Crystal & Case & Functional & Remark & Result \\
\hline
the gas-phase dissociation CoCl → Co + Cl & - & ωB97M-V//ωB97X-D3(BJ) & not checked against measurements; the double hybrid and the other functionals disagree & bond dissociation energy D_0 4.16 eV \\
In-Ga-Zn oxide (amorphous, 2:1:1 metal atomic ratio) & O atom (bonded to 3 In and 1 Ga; 2.67 Å from the defect) at interstitial H (charge -1; as a hydroxyl; nearest metals In at 2.6 Å, Zn at 2.6 Å, In at 2.6 Å, In at 2.6 Å and Zn at 2.7 Å) & HSE06 on r²SCAN geometries & such values missed their lab check; a learned potential made the glass; it may ionize in a larger cell; metals trap two of the electrons, and in HSE06 such forms are almost never as stable as charge +1 & ¹⁷O quadrupolar coupling constant C_Q 3.16 MHz \\